Calculated properties

crystal, symmetry, case, theory, result
hcp Ru(10-10) surface, P6_3/mmc, 11.7 Å film, GGA-PBEsol, mean nearest-neighbor separation 2.608 Å; film thickness measured between the outermost atomic centers 9.879 Å; closest atom–atom distance 2.592 Å
zinc-blende GaAs(110) surface, -, 8.1 Å film, GGA-PBE, mean nearest-neighbor separation 2.470 Å; film thickness measured between the outermost atomic centers 6.616 Å; closest atom–atom distance 2.456 Å
Ce2NiSi3(11-20) surface, P-6m2, 6.0 Å film, GGA-PBEsol, mean nearest-neighbor separation 2.496 Å; film thickness measured between the outermost atomic centers 4.138 Å; closest atom–atom distance 2.244 Å
W2MoS6, Cm, "free-standing 2D crystal, 2 layers", PBE+D3(BJ), mean nearest-neighbor separation 2.404 Å; geometric thickness (center to center of the outermost atoms) 9.197 Å; average interlayer spacing 6.050 Å
fluorite-type PtSn2(111) surface, -, 11.2 Å film, GGA-PBEsol, mean nearest-neighbor separation 2.751 Å; film thickness measured between the outermost atomic centers 9.264 Å; closest atom–atom distance 2.702 Å
NbMo5(010) surface, Cmmm, 8.9 Å film, GGA-PBEsol, mean nearest-neighbor separation 2.662 Å; film thickness measured between the outermost atomic centers 6.818 Å; closest atom–atom distance 2.642 Å
hcp Ni(10-10) surface, P6_3/mmc, 16.9 Å film, GGA-PBEsol, mean nearest-neighbor separation 2.421 Å; film thickness measured between the outermost atomic centers 15.31 Å; closest atom–atom distance 2.373 Å
BaSnO2, P21/c, "(010) surface, 16.4 Å film", GGA-PBEsol, mean nearest-neighbor separation 2.215 Å; film thickness measured between the outermost atomic centers 13.74 Å; closest atom–atom distance 2.050 Å
Nb2O5, P2_1/m, "free-standing 2D crystal, 1 layer", PBE+D3(BJ), mean nearest-neighbor separation 1.838 Å; geometric thickness (center to center of the outermost atoms) 7.645 Å; lattice parameter a 3.808 Å; lattice constant b 6.683 Å
Ta2Co(101) surface, I4/mcm, 3.9 Å film, GGA-PBE, mean nearest-neighbor separation 2.382 Å; film thickness measured between the outermost atomic centers 2.067 Å; closest atom–atom distance 2.337 Å
In3AlGa2P3As3(10-10) surface, P31m, 18.5 Å film, GGA-PBE, mean nearest-neighbor separation 2.474 Å; film thickness measured between the outermost atomic centers 17.41 Å; closest atom–atom distance 2.349 Å
GeTiO3, R-3, "free-standing 2D crystal, 1 layer", rev-vdW-DF2, mean nearest-neighbor separation 1.928 Å; geometric thickness (center to center of the outermost atoms) 4.111 Å; lattice parameter a 5.007 Å
ordered InP0.6As0.4(11-20) surface, R3m, 8.4 Å film, GGA-PBEsol, mean nearest-neighbor separation 2.545 Å; film thickness measured between the outermost atomic centers 7.095 Å; closest atom–atom distance 2.514 Å
NiTeSe(11-20) surface, P3m1, 3.7 Å film, GGA-PBEsol, mean nearest-neighbor separation 2.342 Å; film thickness measured between the outermost atomic centers 2.250 Å; closest atom–atom distance 2.320 Å
IrTe2(110) surface, C2/m, 9.3 Å film, GGA-PBE, mean nearest-neighbor separation 2.584 Å; film thickness measured between the outermost atomic centers 8.660 Å; closest atom–atom distance 2.506 Å
CoFe, Cmmm, "(010) surface, 10.0 Å film", GGA-PBEsol, mean nearest-neighbor separation 2.387 Å; film thickness measured between the outermost atomic centers 8.050 Å; closest atom–atom distance 2.347 Å